DFT results

[revPBE+D3] EuRu4Sb12 in Im-3: mean atomic volume = 23.1 Å3/atom
[optB86b-vdW] Laves phase CsBi2 in Fd-3m: mean atomic volume = 37.8 Å3/atom